Computed values

compound, symmetry, system, method, remark, result
Y4BiMgSe4, I4/m, -, r2SCAN+rVV10, -, net magnetic moment 0.00 μB per atom
Pt7Te2Se6, P-3m1, -, rev-vdW-DF2, -, density 11.17 g/cm³; energy above competing phases 42 meV/atom; states at Fermi level 0.50 per eV per atom
Li3Ag4Fe2Cr3O16, Cm, temperature: 300, Boltzmann equation in r2SCAN+U, -, "mean width of the phonons, as a share of their frequency, at 300 K by the Boltzmann equation in r2SCAN+U 16.36 %"
Sr2PrY2As4Br, R-3m, -, r2SCAN+rVV10, -, volume 28.0 Å³ per atom
Zn5CrSn5N12, Pc, "(100)-oriented surface, spin-unpolarized", r²SCAN, may be polar, surface energy 1.34 J/m²
BaLa4O6, C2/m, -, "r2SCAN, for the best-conducting or the mean polarisation", -, energy of the lowest plasmon for the best-conducting or the mean polarisation 1.94 eV
Mg2Be4CO4, I4/mmm, -, r²SCAN, -, bulk modulus 136 GPa
Ag2Ge2Sb2Se5S, Pc, -, "MPB, on r2SCAN with the gap of HSE06", -, least pitch of two waveguides at 1550 nm 865 nm